Formula  Case  Theory  Remark  Result
β-Si3N4(0001) with 6.0 OH and 6.0 NH per nm²  surface O atom (bonded to Si, and to Al of the adsorbate; accepting 2 H bonds from N; 0.1 Å below the adsorbate-free surface's top heavy atom) beside intact adsorbed AlCl3, coverage 0.67 per nm²  r2SCAN on r2SCAN+rVV10 geometries  the surface is metastable, as it has a lower form; a bond of the surface opens  Bader charge on O in the ground state -1.63 e; Bader charge on core-ionised O, counting the hole's positive charge -0.93 e
interstitially incorporated Ta in amorphous Al$_2$O$_3$  q = +3, E$_F$ = E$_g$/2 above the VBM, average of the lowest-energy sites of all cells  r2SCAN+rVV10 on r2SCAN geometries  not checked against measurements; a learned potential made the glass  solution energy relative to bulk Ta 1.20 eV; dissolution energy with respect to a free Ta atom -7.10 eV
diamond cubic elemental silicon  Pt at a substitutional site adjacent to F in an interstitial position, overall spin moment 1 μB when the defect charge is 0, 0 μB when it is -1, metastable arrangement when it is -1  r2SCAN meta-GGA  one charge would lose its carrier to a band; such values missed their lab check  emission bandwidth at 0 K for hole capture by a center of charge -1 0.11 eV
gas-phase dissociation Cr(CO)5(NCMe)⁺ → Cr(CO)5 + MeCN⁺  NCMe: acetonitrile  ωB97M-V//ωB97X-D3(BJ)  not checked against measurements; far from the other functionals; the double hybrid and the other functionals disagree  fragmentation energy at 0 K 6.47 eV